First-principles data

| crystal | symmetry | method | calculated VBM–CBM gap [eV] |
|---|---|---|---|
| hexagonal ordered ScSe0.25S0.75 | P6_3/mmc | HSE06 | 0.00 |
| orthorhombic Li2CaTa2O7 | Cmcm | HSE06 | 4.14 |
| orthorhombic CuScSnSe3 | Cmcm | r2SCAN | 0.87 |
| orthorhombic ruthenium monoboride (RuB) | Immm | r2SCAN | 0.00 |